When Sc₆SeO₁₂ (space group R3̄, no. 148) is calculated with r2SCAN, the cell volume per atom is 10.9 Å3/atom.
When LaAsTe(001) on WSe₂(0001) is calculated with r2SCAN+rVV10, the work of separation W_sep is 0.397 J m-2, the shortest film–substrate distance is 3.34 Å and the interface dipole (ID) is 0.0192 eV.
When AlSb/In0.1875Al0.375Ga0.4375Sb on Al0.1875Ga0.8125Sb(001) is calculated with HSE06 + spin-orbit coupling, the band offset CBM(In₀.₁₈₇₅Al₀.₃₇₅Ga₀.₄₃₇₅Sb) − CBM(AlSb) is -0.174 eV, the band offset VBM(AlSb) − VBM(In₀.₁₈₇₅Al₀.₃₇₅Ga₀.₄₃₇₅Sb) is -0.337 eV, the calculated band gap Eg of AlSb is 1.47 eV and the calculated band gap Eg of In₀.₁₈₇₅Al₀.₃₇₅Ga₀.₄₃₇₅Sb is 0.962 eV.
When NdBO₃(011) on MoSe₂(0001) is calculated with r2SCAN+rVV10, the work of separation W_sep is 0.449 J m-2, the shortest film–substrate distance is 3.19 Å and the interface dipole (ID) is -0.224 eV.